{"formula": "C2H2Cl4", "sg": "P2_1/c", "case": "under 0.5 GPa", "xc": "r2SCAN+D3(BJ)", "longest distance from C to its first shell of neighbours [Å]": 1.088, "change in volume [%]": -4.405}
{"formula": "hexagonal boron nitride", "case": "(0001) plane strained biaxially by -4.5%, remaining dimensions unchanged", "xc": "rev-vdW-DF2", "energy relative to the unstrained cell [meV/atom]": 138.1, "mean in-plane stress, positive in tension [GPa]": -60.77}
{"formula": "NbRu2Al3", "sg": "P4/mmm", "xc": "PET-OMat-S (machine-learned potential)", "volume [Å³ per atom]": 14.7}
{"formula": "BaAg2TiSSe3", "sg": "Cm", "xc": "HSE06", "calculated smallest direct gap [eV]": 1.200, "median energy of the optical transitions [eV]": 4.721}